First-principles data

I₂Br (No. 5), +0.5% [100] uniaxial strain / r²SCAN+D3(BJ) / d_max from I to its first coordination shell: 2.883 Å
Mg₄Bi₂N (No. 139) / r²SCAN / bulk elastic modulus: 61 GPa
C₂₃H₁₁F₅Te₂S₂ (No. 2) / rVV10 (remark: doubtful) / unit-cell edge length a: 8.499 Å
Cs₂MgH₄ (No. 139) / HSE / bulk elastic modulus: 15 GPa
Mn₂C (No. 58), ε = +1.6% along [010], all other strain components zero / SCAN / magnetization M: 1.8 μ_B/atom
Sc₄SiGe₃ (No. 8) / r²SCAN / density ρ: 4.701 g/cm³ / mean nearest-neighbour distance: 2.653 Å / unit-cell edge length a: 8.026 Å / b lattice parameter: 7.474 Å / unit cell dimension c: 5.402 Å / lattice angle β of the conventional cell: 111.8 degrees
Ta₂MoPd₉ (No. 123) / MACE-MPA-0 (machine-learned potential) / atomic volume: 16 Å^3/atom
Zr₂MnIr₂ZnAl₂ (No. 42) / MACE-MPA-0 (machine-learned potential) (remark: without LO-TO splitting) / maximum zone-center phonon frequency (no LO-TO splitting): 302 cm^-1